When the band of the wag of NH2 bonded to Al (mixed with the rock of NH2 bonded to Al; the 2nd highest in wavenumber of 3 such; 2 modes per cell) on AlN(0001) surface with 75% of the surface Al sites terminated by NH2 and 25% by NH3 (1.0 nm² cell) is calculated with DFT-PBEsol (remark: not checked against measurements; the slab has an unscreened polarization field; rough, from few k-points), the total in-plane IR intensity per cell (both components added) is 420 km/mol. When the band of the rock of CH3 bonded to N (mixed with the rock of CH3 bonded to C; the lower in wavenumber of 2 such; 4 modes per cell) at the reacting site after the step O-H* + O-Hf(NEtMe)3* → (O)2Hf(NEtMe)2* + HNEtMe (earlier: Hf(NEtMe)4 binds at O-H and loses NEtMe as HNEtMe) on amorphous SiO2 with a surface OH density of 4.1 nm⁻² (1.5 nm² cell) is calculated with DFT-PBEsol (remark: not checked against measurements; one small patch, and a learned potential made the glass; the product may have lower forms), the infrared intensity per cell for polarization perpendicular to the surface is 2.2 km/mol. We ran HISS + transition-state theory with a kT/h prefactor on an undercoordinated Si atom with one dangling bond and one bond each to Ge, O and Si in the vicinity of the interface of SiO2 with strained Si0.5Ge0.5(001) lattice-matched to Si (0.7 Å into the Si0.5Ge0.5 from interface 2, total charge +1, reaction: Si-H → bare Si + H in a nearby bond) (remark: one path at one site in one model; the products have a lower arrangement; the same calculation in HSE06 missed its lab check) and found that its log10 of the ZPE-corrected reverse rate constant in s⁻¹ at 125 °C is 9.4 and its log10 of the ZPE-corrected reverse rate constant in s⁻¹ at 400 °C is 11.1. We ran RPBE//r2SCAN+rVV10 on the etch step *MoF + *F → MoF2(g) (the Mo is an adatom, and takes F from the terrace) on Mo(110) at a terrace loading of 3.6 F/nm² (1.12 nm² cell) (remark: not checked against measurements; a higher saddle may lie on the way; the open-shell product is less sure) and found that its overall activation energy with desorption included, taken as the largest climb from any state to a later one is 4.14 eV.